| Crystal | Space group | Method | Result |
|---|---|---|---|
| Cr1 Mn1 O12 P3 Ti1 | #161 | r2SCAN+U | electron mass (in the ab plane) 32 m_e; electron mass (along c) 27 m_e |
| barium zirconium oxide | #167 | DFT-r2SCAN | electron mass (in the ab plane) 0.56 m_e; electron mass (along c) 0.55 m_e |
| C12H13NO3S | #4 | r2SCAN+rVV10 | electron mass (along a) 3.8 m_e; electron mass (along b) 5.8 m_e; electron mass (normal to the ab plane) 43 m_e |
| CuC8H16S4Br | #79 | r2SCAN+rVV10 | electron mass (in the ab plane) 1.8 m_e; electron mass (along c) 1.3 m_e |